Computed values

Calculations on interstitial H near the interfaces of the Hf0.5Zr0.5O2/SiO2 stack on Si(001) (0.3 Å into the amorphous SiO2 from interface 4, the lower (001) face of Si against SiO2, bonded to 1 O at charge +1, bonded to 1 Si at charge -1) with hybrid DFT (HSE06) (remark: one site in one model; shallow levels aren't counted; its depth differs with its charge) yield a stable charge with the Fermi level at the VBM of Si of 1 e and a stable charge with the Fermi level at the CBM of Si of -1 e.

Calculations on an O atom (neighbours Ga at 1.85 Å (which has 4 O), Ga at 1.95 Å (5 O), In at 2.11 Å (4 O); 2.51 Å from the defect) at an O vacancy (charge +1; the missing O was bonded to 3 In and 1 Ga; nearest metals In at 2.1 Å, In at 2.2 Å, In at 2.3 Å, Ga at 2.3 Å and Ga at 3.3 Å) in a-InGaZnO4 with DFT (r2SCAN) (remark: not checked against measurements; a learned potential made the glass; it may ionize in a larger cell; this form is never the stable one in HSE06) yield an isotropic ¹⁷O hyperfine coupling of -63.3 MHz, a principal ¹⁷O hyperfine value (smallest in size) of -57.1 MHz, a principal ¹⁷O hyperfine value (middle in size) of -57.1 MHz and a principal ¹⁷O hyperfine value (largest in size) of -75.7 MHz.

With DFT (r2SCAN), we obtain for ordered Se-for-Si substitution (1 per 16 Si sites) in Si (elemental silicon) [Fd-3m, #227] (Si15Se (F-43m), uncharged cell, pure shear stress on (111) along [11-2], other stresses zero) a strain energy (at 21% shear strain) of 75.8 meV/atom, a strain energy (at 24.5% shear strain) of 100.9 meV/atom, a strain energy (at 28% shear strain) of 129.4 meV/atom, a strain energy (at 31.5% shear strain) of 161.0 meV/atom, a strain energy (at 35% shear strain) of 194.4 meV/atom and a strain energy (at 36.8% shear strain) of 211.0 meV/atom.

With DFT-PBEsol, we obtain for the (411) twin boundary in rutile TiO2 (remark: not checked against measurements; may depend on the cell's size; a lower structure may exist; the boundary is a wide layer) a grain boundary energy of 0.945 J/m².